Task: estimate the RPBE//rev-vdW-DF2 result for the H-transfer step from adsorbed CH₂CHCCH to the Ru(101̄5) surface, CH₂CHCCH* → CHCHCCH* + H*.
Answer: forward barrier Ea,fwd, referenced to the adsorbed reactant 0.56 eV and transition-state energy relative to the gas-phase reactant -2.24 eV

Q: What does HSE06 on r2SCAN geometries give for an O atom (bonded to 2 In, 1 Ga and 1 Zn; 3.19 Å from the defect) at an O vacancy holding one H (charge -1; as H on metal; the missing O was bonded to 3 In and 1 Zn; nearest metals Zn at 1.5 Å, Zn at 1.7 Å, Zn at 1.8 Å, Zn at 2.4 Å and Zn at 3.2 Å) in amorphous InGaZnO4 (remark: such values missed their lab check; a learned potential made the glass; metals trap two of the electrons, and in HSE06 such forms are almost never as stable as charge +1; includes a lasting rearrangement of the glass)?
A: The ¹⁷O quadrupolar coupling constant C_Q is -3.09 MHz.

Task: estimate the RPBE//rev-vdW-DF2 result for the (CH₃)₂NNH₂* fragmentation step giving N(CH₃)₂* + NH₂* on an Rh(111) slab.
Answer: forward barrier Ea,fwd, referenced to the adsorbed reactant 0.33 eV and transition-state energy relative to the gas-phase reactant -0.03 eV

Q: What does PBEsol in Quantum ESPRESSO on r2SCAN+rVV10 geometries give for a short-circuited Pt(111)/wurtzite Al₀.₆₇Sc₀.₃₃N(0001)/Pt(111) capacitor (8 cation planes thick, ordered alloy with zigzag chains of the rarer cation, fcc Pt strained to fit the film, abrupt single-domain model) (remark: not checked against measurements)?
A: The electric field across the film thickness (negative when opposing the polarisation) is 1.9 MV/cm.

Task: estimate the PBEsol ΔSCF on r2SCAN+rVV10 geometries result for a C atom (bonded to H and 2 C, and to Ti of the surface) of intact adsorbed HfCp(NMe2)3 on bare C54-TiSi2(001) (coverage 0.64 per nm²) (remark: its lab check passed, but had no case like this; the thin slab distorts; the surface is metastable, as it has a lower form; partly dissociated, with a bond stretched by over 18%).
Answer: BE(C 1s) relative to the Fermi edge with single-line experimental calibration 284.29 eV

Task: estimate the r2SCAN+rVV10 result for a 6-atom Sb cluster on bare tetragonal W2N(001), of the β-Mo2N type (lowest form found, unreacted with the surface) (remark: this method missed its lab check; the program warned about an electronic state; the slab's magnetism may be an artefact; the surface is metastable, as it has a lower form).
Answer: Eb = [n E_adatom/slab − E_cluster/slab − (n − 1) E_slab]/n -0.60 eV, detachment energy of one atom to an isolated adatom -0.50 eV, cohesive energy per atom of the adsorbed cluster, including its bonding to the surface, vs. free atoms (positive = bound) 4.51 eV, energy required to break up into separate 4- and 2-atom clusters on the surface 1.38 eV and energy required to break up into separate 3- and 3-atom clusters on the surface 1.31 eV

Q: What does HSE06 on r2SCAN+rVV10 geometries give for HfO₂ + 12.5 at.% Y + 12.5 at.% Ta (cation basis), orthorhombic Pbca, antipolar (stress-free, one quasi-random Hf24Y4Ta4O64 cell) (remark: not checked against measurements)?
A: The calculated band gap (counting any defect levels) is 5.1 eV.

Task: estimate the HSE06 ΔSCF on r2SCAN geometries result for Hᵢ–Si_In in cubic In₂O₃ (charge +2, on the In site with 6 O at 2.13 to 2.23 Å, atom: Si with 4 O at 1.67 to 1.69 Å, part of the defect) (remark: such values missed their lab check; the frozen core may make Si's shifts 10 to 20% too large).
Answer: Si 2p core-level shift with respect to Si_In in the +1 charge state -0.12 eV

Task: estimate the B2GP-PLYP-D3(BJ)//ωB97X-D3(BJ) result for the gas-phase dissociative ionization e⁻ + Al(SiMe3)Cl2 → Al(SiMe3)Cl + Cl⁺ + 2 e⁻ (remark: not checked against measurements).
Answer: thermodynamic threshold energy at 0 K 17.85 eV

Q: What does optB86b-vdW give for a bilayer of α-In2Se3 (fourfold side up) on α-In2Se3 (fourfold side down) in AbBcA AcBbA stacking (under a vertical pressure of 0.5 GPa, sites lettered from the bottom, anions in capitals) (remark: not checked against measurements; a layer's own planes slip at some shifts, so it may keep its form only by symmetry; sensitive to the choice of valence shells)?
A: The energy (enthalpy) relative to AbBcA BaCcB stacking is 149.26 meV per unit cell and the vertical distance between the nearest atomic planes of adjacent layers is 3.662 angstrom.

Q: What does B2GP-PLYP-D3(BJ)//ωB97X-D3(BJ) give for gaseous SF3Br (name: bromotrifluorosulfur)?
A: The adiabatic ionisation potential (AIP) is 9.65 eV.

Task: estimate the ωB97M-V/SMD//B3LYP-D4 result for the aqueous cleavage of the Si-N bond of SiH-NH at a corner of the cage Si4(NH)6, whose other corners bear H (a cluster model of silicon nitride) by HF (3 further explicit waters, etchant at 1 mol/L, an alternative to the lowest path found, direct path with no adduct) (remark: this method missed its lab check; the vibrations don't confirm a saddle; ωB97M-V's Si-N barriers are far below those from measured etch rates).
Answer: largest free energy barrier at 25 °C measured from the reactants or any preceding minimum 22.6 kJ/mol

Q: What does r2SCAN-D4//PBE0-D3(BJ) give for the gas-phase reaction CH2I2 → CHI2 + H?
A: The bond dissociation energy at 298 K (as an enthalpy) is 380.6 kJ/mol.

Task: estimate the HSE06-D3(BJ)//r2SCAN+rVV10 result for the etch step *HfF4 + HCl(g) → *HfF4-Cl + H (on 1 O) (HCl splitting its H-Cl bond) on fluorinated (1̄11) facet of m-HfO₂ carrying 18.3 F per square nanometre (at a site where one Hf atom starts bonded to O at 1.96, O at 1.98, O at 2.22, F at 2.01, F at 2.05, F at 2.14, F at 2.34 Å, 1.31 nm² cell) (remark: not checked against measurements; the surface is metastable, as it has a lower form).
Answer: adsorption energy of the unreacted molecule (negative = exothermic) -0.42 eV and E(product) − E(separated reactants) 0.66 eV

Task: estimate the r2SCAN with semicore states result for a Ga atom (bonded to 4 O at 1.80 to 1.89 Å) in amorphous mixed oxide of indium, gallium and zinc in the atomic proportions 2:1:1 (defect-free, quenched sample 4) (remark: such values missed their lab check; a learned potential made the glass).
Answer: ⁷¹Ga quadrupolar coupling constant C_Q -20.9 MHz

Task: estimate the HSE06 ΔSCF result for an O atom (bonded to 1 Si at 1.60 Å and 1 Hf at 1.95 Å with an angle of 172°; 1.6 Å into the amorphous HfO2 from the SiO2/HfO2 interface nearest the channel's lower face) in a stack of HfO2/SiO2 on Si(110) (remark: atoms' shifts narrowly missed their lab check; one small model of the interface; includes this model's interface dipole).
Answer: ΔBE(O 1s) vs. the interior mean of the a-SiO₂ on the channel's top surface -1.29 eV

Task: estimate the r2SCAN-D4//ωB97X-D3(BJ) result for gaseous SnCl2(NMe2)2 (name: dichlorobis(dimethylamido)tin) (remark: not checked against measurements).
Answer: IP_vert 7.91 eV, adiabatic ionisation potential (AIP) 7.58 eV, adiabatic electron affinity (AEA) 1.74 eV and anion vertical electron detachment energy (VEDE) 2.62 eV

Q: What does HSE06-D3(BJ)//r2SCAN+rVV10 give for the etch step (*N)2SiF2 + HCl(g) → (*N)SiClF2 + *NH (HCl breaking the Si-N back bond; once the site has reacted with 1 HF) on a-Si₃N₄ with 4.3 NH₂/nm² and 4.3 NH/nm² (at the Si that starts bonded to F at 1.59, F at 1.61, N at 1.73 and N at 1.75 Å, whose 1.73 Å bond breaks, 1.16 nm² cell) (remark: not checked against measurements; one patch of a glass that a learned potential made; one site of one small amorphous model; other bonds change too; the surface is metastable, as it has a lower form)?
A: The reaction energy from separated reactants to product at the most favorable site found is -0.86 eV.

Q: What does r2SCAN+rVV10 give for the reaction AlMe3 → C3H8Al* + H* (by C-H scission; AlMe3 = trimethylaluminium) at a full inhibitor layer of butanethiol (bound by BuSH → C4H9* + S* + ½ H2; 2.7 per nm²) on W(110) (clean surface) (1.48 nm² cell) (remark: not checked against measurements; the inhibitors move aside, over an unknown barrier)?
A: The ETS − E(separated reactants) is 0.30 eV, the reaction barrier from the adsorbed state is 1.27 eV, the change in transition-state energy due to the inhibitor (inhibited − uninhibited, most favorable site on each) is 2.12 eV and the reaction energy to the adsorbed products, relative to the separated reactants is -1.35 eV.

Q: What does ωB97M-V//ωB97X-D3(BJ) give for the gas-phase dissociative electron attachment e⁻ + HfCp → Hf + Cp⁻ (remark: not checked against measurements; an atom's spin-orbit lowering may be too small)?
A: The thermodynamic threshold energy at 0 K is 2.42 eV.

Task: estimate the r2SCAN with semicore states result for an O atom (bonded to 4 In at 2.09 to 2.23 Å) in non-crystalline In-Zn oxide of metal composition In:Zn = 2:1 (defect-free, quenched sample 2) (remark: such values missed their lab check; a learned potential made the glass).
Answer: ¹⁷O quadrupolar coupling constant C_Q 1.48 MHz

Q: What does scalar-relativistic r2SCAN give for a pair of neutral Li and F atoms in vacuum (lowest electronic state found, spin-unrestricted)?
A: The Nα − Nβ at R = 0.9 Å is 0.00, the Nα − Nβ at R = 1 Å is 0.00, the Nα − Nβ at R = 1.1 Å is 0.00 and the Nα − Nβ at R = 1.2 Å is 0.00.

Q: What does harmonic transition-state theory on rev-vdW-DF2 give for cyclo[C(CH₂CH₃)(SiH)CHCHCHCH]* → EtCp* + SiH* on Si-terminated NiSi₂(111) (remark: this method missed its lab check on barriers; no saddle, as the path falls straight to the products)?
A: The log10 of the rate constant of the forward reaction in s⁻¹ at 200 °C is 8.7, the log10 of the rate constant of the forward reaction in s⁻¹ at 300 °C is 9.6, the log10 of the rate constant of the forward reaction in s⁻¹ at 400 °C is 10.3 and the log10(k_rev/s⁻¹) at 300 °C, per site at unit coverages is 9.0.

Task: estimate the PBE0-D3(BJ)//ωB97X-D3(BJ) result for the silylation channel of the gas-phase BCl₃ + SiH₂Cl₂ reaction leading to BCl₂SiHCl₂ + HCl (remark: not checked against measurements).
Answer: ΔrH(298 K) 84.9 kJ/mol